DFT-PBEsol gives Ta3 Ti1 W4 in Cmmm a ρ(300 K) of 10.2 μΩ cm. DFT-PBEsol gives La3O2S in P-3m1 a minimum optical phonon frequency ω_min at the Γ point (imaginary modes negative) of 92.91 1/cm, an e-ph resistivity at 300 K (I ∥ ab) of 26.90 μΩ cm, a c-axis ρe-ph at 300 K of 18.16 μΩ cm, an electron-phonon coupling constant λ of 0.386 and a mean free path of electrons at 300 K of 7.815 nm. DFT (r2SCAN) predicts that Al2 La3 in Immm (constrained to the La₃In₂ lattice) has a minimum optical phonon frequency ω_min at the Γ point (imaginary modes negative) of -35.98 1/cm. DFT (LDA) gives CaSnSSe in Pmm2 a Hill shear modulus of 30.14 GPa, a Hill Young's modulus EH of 76.47 GPa, a νH of 0.269, a polycrystalline P-wave velocity of 4.500 km s⁻¹, a S-wave velocity of the polycrystalline material of 2.530 km s⁻¹ and a ΘD (elastic) of 291.4 K. hybrid DFT (HSE06) gives Ba1 N4 Si2 Zn1 in I4̄ a calculated bandgap energy of 1.85 eV. DFT-PBEsol gives Mg1 O3 Zn2 in Immm a total energy with respect to the P3̄m1 structure of -3.44 meV atom⁻¹. DFT-PBEsol gives B5N2P2As in I-4m2 a bulk modulus B of 205 GPa. r2SCAN+SOC gives Cs1 F2 in I4/mmm (shear strain of +3.6% between the [110] and [001] directions) a calculated bandgap energy of 0.00 eV.